Calculated properties

Crystal, Case, Theory, Remark, Result
clean amorphous InGaZnO4, "Cl atom (bonded to Ga of the surface) of reacted BCl3 (split into BCl2 (on O and Zn) and Cl (on Ga)), adsorbed at an areal density of 0.86/nm²", r2SCAN+rVV10, "one small patch, and a learned potential made the glass; other products may be lower", adsorbate–substrate bond distance d(Cl–Ga) 2.13 Å; height above the topmost non-hydrogen atom of the adsorbate-free surface -0.1 Å
unpassivated silicon (100) in the p(2×2) tilted-dimer structure, "Cl atom (bonded to Ga, and to Si of the surface; one of 2 alike) of intact adsorbed GaCl3, adsorbed at an areal density of 0.85/nm²", r2SCAN+rVV10, "partly dissociated, with a bond stretched by over 18%; at best metastable, as a reacted form is lower", interatomic distance between bonded Cl and Ga atoms 2.59 Å; adsorbate–substrate bond distance d(Cl–Si) 2.27 Å; height above the topmost non-hydrogen atom of the adsorbate-free surface 1.4 Å
non-crystalline Al2O3 carrying 7.2 OH per nm² of surface, "Cl atom (bonded to Ga; accepting an H bond from O; one of 3 alike) of intact adsorbed GaCl3, adsorbed at an areal density of 0.90/nm²", r2SCAN+rVV10, "one small patch, and a learned potential made the glass; the surface is metastable, as it has a lower form; a bond of the surface opens", interatomic distance between bonded Cl and Ga atoms 2.16 Å; acceptor···H separation in the H bond accepted from O–H 2.38 Å; height above the topmost non-hydrogen atom of the adsorbate-free surface 1.9 Å